When BeHg<sub>2</sub>SSe<sub>2</sub> (P3m1) is calculated with DFT-HSE06, the heat of formation is -0.4 eV atom⁻¹.
We ran DFT-PBEsol on TiLa<sub>2</sub>CaO<sub>6</sub> (C2/m) and found that its heat of formation is -3.3 eV atom⁻¹.